Calculated properties

## PdRuYSi<sub>2</sub> (#119), neutral interstitial hydrogen atom (H<sub>i</sub>), 25-atom cell
DFT-LDA results
density of states within about 0.4 eV of the Fermi level: 0.452 states/eV per atom

## SnAuBa, (100)-oriented film, about 10 Å thick (on the ordered crystal's own axes), with Ge for the outermost Sn
DFT (PBEsol) results
work function: 2.86 eV